Calculated properties

Task: estimate the r2SCAN with HSE06 band edges result for selenium incorporated on the oxygen sublattice in ceria (CeO2) (Fm-3m, No. 225) (best-case growth conditions for incorporation, μ_Se = 0 eV and μ_O = -2.57 eV with the elemental standard states as zero) (remark: not checked against measurements).
Answer: formation energy with Fermi level at valence band top (charge +4) -4.32 eV, formation energy with Fermi level at valence band top (charge +3) -2.09 eV, formation energy with Fermi level at valence band top (charge +2) -0.47 eV, formation energy with Fermi level at valence band top (charge +1) 1.76 eV and formation energy with Fermi level at valence band top (charge 0) 3.16 eV